DFT results

compound  symmetry  system  theory  remark  result
Al6PtLa2Si4  #166  -  r2SCAN+SOC  -  electronic DOS in a window of about ±0.4 eV centered on the Fermi energy 0.265 states/eV per atom
ZnMg3Ba2  #166  H_{i}^×, 24-atom cell  DFT (PBEsol)  -  electronic DOS in a window of about ±0.4 eV centered on the Fermi energy 0.837 states/eV per atom
Pt5PbSi  P4/mmm  -  r2SCAN+rVV10  -  electronic DOS in a window of about ±0.4 eV centered on the Fermi energy 0.202 states/eV per atom
Ba2PdAg3Sb4  P-4m2  neutral H interstitial, 30-atom cell  DFT (r2SCAN)  doubtful  electronic DOS in a window of about ±0.4 eV centered on the Fermi energy 0.352 states/eV per atom
trirutile V2WO6  -  Mo_{W}, 1 in 4  DFT (r2SCAN)  -  electronic DOS in a window of about ±0.4 eV centered on the Fermi energy 0.332 states/eV per atom; spin polarization ratio near the Fermi energy 98.82 %; cell spin magnetic moment 16 μB; maximum site-projected spin moment 1.541 μB
Ta3Mo2  R-3m  neutral Mo vacancy, 35-atom cell  r2SCAN+D3(BJ)  -  electronic DOS in a window of about ±0.4 eV centered on the Fermi energy 0.715 states/eV per atom
A15 IrMo3  -  Cu_{Ir}, 1 in 8  optB88-vdW  -  electronic DOS in a window of about ±0.4 eV centered on the Fermi energy 1.024 states/eV per atom
Al2Co2Ti  #139  -  hybrid DFT (HSE06)  doubtful: it relaxed to a cell whose proportions differ from the given one's by over 8%  electronic DOS in a window of about ±0.4 eV centered on the Fermi energy 0.436 states/eV per atom; spin polarization ratio near the Fermi energy -14.13 %; maximum site-projected spin moment 1.854 μB
Ga7ZnCa2  #115  -  HISS  -  electronic DOS in a window of about ±0.4 eV centered on the Fermi energy 0.175 states/eV per atom
WNb5CN5  #8  -  DFT (r2SCAN)  -  electronic DOS in a window of about ±0.4 eV centered on the Fermi energy 0.203 states/eV per atom
MgZrAl  P-62m  Cd substituting for Al (next to 2 Al, 3 Mg and 6 Zr), 1 in 9  DFT (LDA)  -  electronic DOS in a window of about ±0.4 eV centered on the Fermi energy 0.614 states/eV per atom
NiCo4Fe5  #83  -  DFT (LDA)  -  electronic DOS in a window of about ±0.4 eV centered on the Fermi energy 1.144 states/eV per atom; spin polarization ratio near the Fermi energy -66.09 %; maximum site-projected spin moment 2.608 μB
Au2Pd5Sb  #12  -  TM  -  electronic DOS in a window of about ±0.4 eV centered on the Fermi energy 0.459 states/eV per atom
ZrWMo2S8  P-6m2  N substituting for S (site 1 of 4), 1 in 24  rVV10  doubtful: the cells may differ in a second way, such as a distortion that only some of them made, so their differences needn't come from the stated change  electronic DOS in a window of about ±0.4 eV centered on the Fermi energy 0.164 states/eV per atom
MoW8  #139  V_{W}^× (next to 2 Mo and 6 W), 27-atom cell  hybrid DFT (HSE06)  -  electronic DOS in a window of about ±0.4 eV centered on the Fermi energy 0.426 states/eV per atom
In2Mg5Sr  #71  In_{Mg}^× (9-fold site), 24-atom cell  DFT (r2SCAN)  -  electronic DOS in a window of about ±0.4 eV centered on the Fermi energy 0.341 states/eV per atom
Sc6Sb2P  #189  Sc_{i}^×, 27-atom cell  vdW-DF3-opt1  -  electronic DOS in a window of about ±0.4 eV centered on the Fermi energy 1.003 states/eV per atom
AuPd14Sc  #123  V_{Pd}^× (site 3 of 5), 32-atom cell  DFT (PBEsol)  -  electronic DOS in a window of about ±0.4 eV centered on the Fermi energy 1.326 states/eV per atom
ZrCu7Al5  C2  -  HSE03  -  electronic DOS in a window of about ±0.4 eV centered on the Fermi energy 0.235 states/eV per atom
Sn2S3Te  #6  Bi_{Sn} (site 2 of 4), 1 in 8  r2SCAN+rVV10  -  electronic DOS in a window of about ±0.4 eV centered on the Fermi energy 0.194 states/eV per atom
Ga2Rh3La  #191  -  DFT (PBEsol)  -  electronic DOS in a window of about ±0.4 eV centered on the Fermi energy 0.511 states/eV per atom
Bi2ZnSc6  #189  Zn_{Bi}^×, 27-atom cell  DFT (LDA)  -  electronic DOS in a window of about ±0.4 eV centered on the Fermi energy 1.459 states/eV per atom
PdPt9Mn2  #123  V_{Pt}^× (site 1 of 4), 48-atom cell  DFT (r2SCAN)  -  electronic DOS in a window of about ±0.4 eV centered on the Fermi energy 0.907 states/eV per atom; spin polarization ratio near the Fermi energy 7.82 %; maximum site-projected spin moment 4.183 μB
La3Pd  Cmcm  neutral La vacancy (15-fold site), 24-atom cell  DFT (PBEsol)  -  electronic DOS in a window of about ±0.4 eV centered on the Fermi energy 1.324 states/eV per atom
Ga3Zr7Hf3Sb3  #189  -  SG4  -  electronic DOS in a window of about ±0.4 eV centered on the Fermi energy 0.619 states/eV per atom
Ni4ZrSc2Si4  #71  -  DFT (PBEsol)  -  electronic DOS in a window of about ±0.4 eV centered on the Fermi energy 0.521 states/eV per atom; arithmetic mean of the Voigt and Reuss shear moduli 107.2 GPa; Young's modulus (Voigt–Reuss–Hill average) 264.1 GPa; Poisson's ratio (Voigt–Reuss–Hill average) 0.232
AlNi2V  #123  Vac_{V}^×, 32-atom cell  hybrid DFT (HSE06)  -  electronic DOS in a window of about ±0.4 eV centered on the Fermi energy 0.568 states/eV per atom
Pt2ZrSe4Te2  #156  -  rVV10  -  electronic DOS in a window of about ±0.4 eV centered on the Fermi energy 0.297 states/eV per atom
FeRuSi  #63  Co_{Fe}, 25% Co  DFT (r2SCAN)  -  electronic DOS in a window of about ±0.4 eV centered on the Fermi energy 0.624 states/eV per atom; spin polarization ratio near the Fermi energy -43.57 %; cell spin magnetic moment 10.03 μB; maximum site-projected spin moment 2.551 μB
Zn2AuCaGe  #107  Ge_{Au}^×, 25-atom cell  revTPSS  -  electronic DOS in a window of about ±0.4 eV centered on the Fermi energy 0.310 states/eV per atom
AlAuSc  #190  Zn_{Au} (next to 6 Al and 3 Sc), 1 in 12  HSEsol  -  electronic DOS in a window of about ±0.4 eV centered on the Fermi energy 0.300 states/eV per atom
Al2CuPt2CrTi2  #115  -  vdW-DF2  -  electronic DOS in a window of about ±0.4 eV centered on the Fermi energy 0.512 states/eV per atom